Computed values

SrMg2O3 (Immm) by r²SCAN+rVV10 => rigidity modulus 78 GPa, tensile modulus 194 GPa
Ga4O5 (Pnma) by r2SCAN => ΔHf -1.9 eV atom⁻¹